Simulation summary

With DFT-r2SCAN, we obtain for intermetallic Sc3CoZn in Fmmm, no. 69 a Sc 3d electron count per atom (filled states) of 2.0, a normalized first moment of the occupied Sc 3d projected density of states about EF of -1.56 eV, a Co 3d electron count per atom (filled states) of 8.0, a normalized first moment of the occupied Co 3d projected density of states about EF of -1.88 eV, a Zn 3d electron count per atom (filled states) of 9.9 and a normalized first moment of the occupied Zn 3d projected density of states about EF of -7.29 eV.
With DFT-r2SCAN, we obtain for LaRhAsO in P4/nmm, no. 129 a magnetization of 0.046 T and a Fermi-level spin polarization of 39 %.
Calculations on intermetallic Au6Zn5Ga in Cmmm, no. 65 with DFT-r2SCAN yield a cell volume per atom of 15.8 Å³ per atom.
With DFT-r2SCAN, we obtain for FeGa2Al6 in P-62m a NN Fe–Al separation of 2.43 angstrom and a NN Ga–Al separation of 2.65 angstrom.